First-principles data

compound  system  theory  change in net magnetic moment per vacancy [μ_B]
Mo2AlC MAX phase  neutral C vacancy  r2SCAN  0.00